At the PBEsol level, TlNaS<sub>2</sub> (space group No. 187) shows a frequency of the lowest Γ-point optical mode (negative values denote imaginary frequencies) of 84.35 cm^-1. At the r2SCAN level, chalcostibite CuSbS<sub>2</sub> (+1.2% [100] uniaxial strain) shows a frequency of the lowest Γ-point optical mode (negative values denote imaginary frequencies) of 34.74 cm^-1.